First-principles data

[DFT-HSE06] amorphous Ge37As17Se46 (remark: a learned potential made the glass): calculated gap without tail states = 1.819 eV
[DFT-HSE06] amorphous Si16Ge8S49.4Se26.6 (remark: a learned potential made the glass): calculated gap without tail states = 3.142 eV
[DFT-HSE06] amorphous Ge19Se69.7Te11.3 (remark: a learned potential made the glass): calculated gap without tail states = 2.182 eV
[DFT-HSE06] amorphous Ge21Si16Te63 (remark: a learned potential made the glass): calculated gap without tail states = 1.355 eV
[r2SCAN+D3] amorphous Ge14Si11Se75 (remark: a learned potential made the glass): calculated gap without tail states = 1.801 eV
[DFT-HSE06] amorphous Ge31As8Se61 (remark: a learned potential made the glass): calculated gap without tail states = 2.092 eV
[DFT-HSE06] amorphous Si17Ge10Se73 (remark: a learned potential made the glass): calculated gap without tail states = 2.544 eV
[DFT-HSE06] amorphous Ge36Ga13Te40.8Se10.2 (remark: a learned potential made the glass): calculated gap without tail states = 1.526 eV
[DFT-HSE06] amorphous Ge14As10S46.4Te29.6 (remark: a learned potential made the glass): calculated gap without tail states = 1.972 eV
[DFT-HSE06] amorphous Ge33Sb13S42.1Se11.9 (remark: a learned potential made the glass): calculated gap without tail states = 2.129 eV
[DFT-HSE06] amorphous Ge29Ga8As7S31.9Te24.1 (remark: a learned potential made the glass): calculated gap without tail states = 1.761 eV
[DFT-HSE06] amorphous Si15Se69.7S15.3 (remark: a learned potential made the glass): calculated gap without tail states = 2.523 eV